DFT results

r²SCAN run on Rh3NiGa2 intermetallic [P-3m1], -3% uniaxial strain along [1-100] finished: density of states within about 0.2 eV of the Fermi energy = 0.465 states/eV per atom, spin polarisation near the Fermi level = -50.91 %, largest single-site spin moment (m_max) = 0.978 Bohr magnetons, strain energy = 9.249 meV/atom, applied uniaxial stress (σ > 0 for tension) = -7.484 GPa